crystal, space group, theory, remark, highest zone-center phonon [cm⁻¹]
HgCd2S2Se, R3m, PET-OMAD-S+D3(BJ) (machine-learned potential), without LO-TO splitting, 289
CaAuGe2, No. 63, PET-MAD-S 1.6 (machine-learned potential), without LO-TO splitting, 244
HgIn4P4Te, No. 160, MACE-MPA-0 (machine-learned potential), without LO-TO splitting, 322
C4H15B11Br6Pb, No. 2, rVV10, without LO-TO splitting, 3112
Ag2ZnSiSeTe3, No. 8, PBEsol, without LO-TO splitting, 361
MnAgIn2Te4, No. 121, PET-OMat-S (machine-learned potential), without LO-TO splitting, 181
Ta2W3Pb, No. 65, PET-OMAD-S (machine-learned potential), without LO-TO splitting, 198
CaSc2FeO6, No. 148, PET-OMat-S (machine-learned potential), without LO-TO splitting, 570